ordered SnSe1.5S0.5, isolated sheet by PBE => ionization energy 6.15 eV